hydroxylated (101) face of α-cristobalite SiO2 with 4.9 OH nm⁻² present as single silanols, band of the twist of CH2 bonded to C and N (mixed with the wag of CH2 bonded to two C; the higher in wavenumber of 2 such; one mode per cell) at the reacting site after the step O-H* + SiMe3(NC4H8) → O-SiMe2(NC4H8)* + CH4, 1.6 nm² cell
functional: rev-vdW-DF2
remark: not checked against measurements; the product may have lower forms
surface-normal component of the infrared intensity per cell: 0.0 km/mol